Calculated properties

We ran r2SCAN on the (0 1 0) facet of La6Co2N (#12) (thickness t = 3.8 Å) and found that its computed bandgap is 0.00 eV.
We ran vdW-DF2 on an I atom occupying a Se lattice site in Ba4BiSe2 (#141) (1 of 8 replaced) (remark: doubtful: it includes the strain energy of another functional's geometry) and found that its substitutional energy is 1.22 eV.
When the (0 0 1) facet of yttrium disulfide (#14) (thickness t = 7.7 Å) is calculated with optB86b-vdW, the CBM depth below vacuum is 4.35 eV.
We ran PBEsol on Ga substituting for Zn in CaRhZn (C2/m) (1 in 12) (remark: doubtful: it relaxed to a cell whose proportions differ from the given one's by over 8%) and found that its substitutional energy is -0.59 eV.
Measurements on undoped Ga0.25Al0.75As (alloy, F-43m) find a band gap of 2.0 eV (300 K, indirect, Schottky barrier photoresponse). We ran DSH on neutral antisite Al on the As sublattice (site 1 of 8) in ordered Ga0.25Al0.75As (#8) (32-atom supercell) (remark: doubtful) and found that its computed largest gap near EF is 0.370 eV, its total spin magnetic moment of the cell is 0.500 μB and its maximum site-projected spin moment is 0.066 μB.
We ran PBEsol on a neutral Zn-on-Ga antisite in TiAuZnGa (Pmmm) (32-atom cell, from the pure elements) and found that its E_f is 0.55 eV.
We ran PET-OMat-S (machine-learned potential) on Sc4PtAu2Zn (#166) and found that its elastic constant C44 is 25.52 GPa, its ν_VRH is 0.356, its longitudinal acoustic velocity (polycrystalline average) is 3.929 km/s, its polycrystalline transverse sound velocity is 1.859 km/s and its Debye temperature from elastic constants is 232.7 K.
When MgHfZrPd (#99) is calculated with PBEsol (remark: without LO-TO splitting), the highest-frequency Γ mode without LO–TO splitting is 264 cm^-1.